Computed values

RPBE//rev-vdW-DF2 predicts that the reaction CH<sub>2</sub>C(CH)N* + O* → CHC(CH)N* + OH* on the Mo(111) surface has an activation energy relative to the separately adsorbed reactants of 1.32 eV.

optB88-vdW//rev-vdW-DF2 gives the reaction CHCH<sub>2</sub>OH* + O* → CCH<sub>2</sub>OH* + OH* on the Ru(0001) surface (remark: the same calculation in rev-vdW-DF2 missed its lab check) an activation energy relative to the separately adsorbed reactants of 1.54 eV.

r²SCAN+rVV10//rev-vdW-DF2 predicts that the reaction CCHCHC* + O* → CCHCC* + OH* on Rh(211) (remark: the same calculation in rev-vdW-DF2 missed its lab check; the barrier may be too low, as DFT didn't follow the whole path; the slab's lower magnetic state isn't used) has an activation energy relative to the separately adsorbed reactants of 1.67 eV.